DFT results

At the r2SCAN+rVV10 level, rhombohedral LaMg8Sb6 in R-3 shows a real part of the dielectric function at 633 nm of 15 and an optical dielectric constant (imaginary part, 633 nm) of 2.7.
According to r²SCAN, monoclinic Sr3Pd4Si2 in C2/m has an average partial charge on strontium by Bader partitioning of 1.35 e, an average partial charge on palladium by Bader partitioning of -0.96 e and an average partial charge on silicon by Bader partitioning of -0.11 e.
According to r²SCAN, orthorhombic Nb12IrGa3 in Pmmm has a formation energy from the elements of -0.32 eV atom⁻¹.
At the r²SCAN level, HoCuIn in P-62m shows a ρ × λ (worst axis) of 40.1 ×10⁻¹⁶ Ω m².
At the r2SCAN shifted to the HSE06 gap level, orthorhombic SrHoCuS3 in Cmcm (remark: 4f levels left out) shows a calculated blueshift of the absorption onset from the bandgap of 0.70 eV, a lowest photon energy with direct absorption coefficient α_dir ≥ 10 μm⁻¹ of 4.03 eV, an α_dir(589 nm) of 0.00 per μm and an ideal PCE at 0.5 μm absorber thickness (direct transitions only) of 5.1 %.
At the r²SCAN level, tetragonal ZnSnP2 in P-4m2 shows a Pugh's ductility index (B/G) of 1.70, a longitudinal sound velocity of 5.42 km/s, a speed of sound (transverse waves) of 3.11 km/s, a Debye sound velocity vD of 3.46 km/s, a Debye temperature (ΘD) of 364 K and a minimum lattice contribution to the thermal conductivity of 0.81 W/m·K. In the lab, ZnSnP2 (chalcopyrite, I-42d) shows a Debye temperature of 352 K.
According to r2SCAN+rVV10, monoclinic NbIrSe4 in Cm has an EFG tensor eigenvalue Vzz for Nb of -8.48 ×10²¹ V/m², an EFG asymmetry (Nb) of 0.28, a Nb quadrupolar coupling constant CQ (absolute value) of 65.6 MHz and a Nb NQR frequency ν_NQR (highest line) of 10.9 MHz.
According to r²SCAN, rhombohedral Sc4PdInGa2 in R-3m has an In quadrupolar coupling constant CQ (absolute value) of 46.8 MHz, an In NQR frequency ν_NQR (highest line) of 7.79 MHz, an EFG tensor eigenvalue Vzz for Ga of 0.84 ×10²¹ V/m², an EFG asymmetry (Ga) of 0.00, a Ga quadrupolar coupling constant CQ (absolute value) of 3.46 MHz and a Ga NQR frequency ν_NQR (highest line) of 1.73 MHz.
According to r²SCAN, orthorhombic Cr2CoRu in Immm has a K0 of 163 GPa.
At the r²SCAN level, Zn2As2O7 in C2/m shows a formation energy from the elements of -1.47 eV atom⁻¹.
At the r²SCAN level, orthorhombic LaZn2GaAl in Imm2 shows a mean atomic volume of 19.6 Å3/atom.
According to r²SCAN, Y2Ir5InGa2 in P4/mbm has an imaginary part of the interband dielectric function at 0.5 eV of 47, an imaginary part of the interband dielectric function at 0.75 eV of 50, an imaginary part of the interband dielectric function at 1 eV of 38, an imaginary part of the interband dielectric function at 1.25 eV of 33, an imaginary part of the interband dielectric function at 1.5 eV of 23 and an imaginary part of the interband dielectric function at 2 eV of 16.
At the r2SCAN+rVV10 level, triclinic C5H6Cl2GaN in P-1 shows an average partial charge on nitrogen by Bader partitioning of -1.40 e, an average partial charge on hydrogen by Bader partitioning of 0.04 e, an average partial charge on gallium by Bader partitioning of 1.50 e, an average partial charge on carbon by Bader partitioning of 0.19 e and an average partial charge on chlorine by Bader partitioning of -0.65 e.
At the r²SCAN level, Ti6NbMo2 in P-3m1 shows an EFG tensor eigenvalue Vzz for Nb of 15.4 ×10²¹ V/m², an EFG asymmetry (Nb) of 0.00, a Nb quadrupolar coupling constant CQ (absolute value) of 119 MHz, a Nb NQR frequency ν_NQR (highest line) of 19.8 MHz, an EFG tensor eigenvalue Vzz for Mo of 18.7 ×10²¹ V/m² and an EFG asymmetry (Mo) of 0.00.
According to r2SCAN+rVV10, tetragonal RbSb4F13 in I4/m has a bandgap pressure coefficient αP of -51.6 meV/GPa, a calculated band-gap deformation potential dE_g/d ln V of 1.20 eV, a calculated direct-gap volume deformation potential aV of 0.97 eV and a bulk modulus of 23.2 GPa.
According to r²SCAN, tetragonal V2MnRu5 in I4/mmm has a real part of the dielectric function at 633 nm of -8.9 and an optical dielectric constant (imaginary part, 633 nm) of 40.